First-principles data

diamond(100)-(2×1), with one H on each dimer atom, after replacing 11.9 H per nm² by F, reaction H(surface) + HF(g) → F(surface) + H2(g), in-plane supercell area: 1.01 nm2
functional: rev-vdW-DF2//r2SCAN+rVV10
remark: r2SCAN+rVV10 missed its lab check on metals
ΔEr averaged over coverage from 0 to this value: 0.89 eV
mean ΔE_rxn from 7.9 nm⁻² up to this coverage: 1.25 eV

bare TiN(100) following sulfur adsorption, 5.6 × 10¹⁴ cm⁻² S added, reaction 1/2 S2(g) → S(surface), in-plane supercell area: 0.71 nm2
functional: r2SCAN+rVV10
remark: not checked against measurements; a rebuilt layer, which a real surface needn't reach
ΔEr averaged over coverage from 0 to this value: -1.50 eV
mean ΔE_rxn from 2.8 nm⁻² up to this coverage: -1.43 eV

initially clean NiSi(010) (Pnma setting, b the shortest axis) after adsorption of 10.6 O/nm², reaction H2O(g) → O(surface) + H2(g), in-plane supercell area: 1.13 nm2
functional: r2SCAN+rVV10
remark: not checked against measurements; a rebuilt layer, which a real surface needn't reach; the starting surface has a lower form
ΔEr averaged over coverage from 0 to this value: -1.61 eV

initially bare Ru(10-10), after adsorbing 2.2 I per nm², reaction I(g) → I(surface), 0.92 nm² cell
functional: r2SCAN+rVV10
remark: this method missed its lab check; r2SCAN+rVV10's magnetism here may be an artefact
ΔEr averaged over coverage from 0 to this value: -3.68 eV